Simulation summary

Compound	Symmetry	Theory	Remark	Excess enthalpy over a mechanical mixture of P-4m2 FeCo₃PtNi₃ and P-4m2 MnCo₃PtNi₃ [meV atom⁻¹]
MnFeCo₆Pt₂Ni₆	I-42m	DFT (PBE)	doubtful: it includes the strain energy of another functional's geometry	-0.103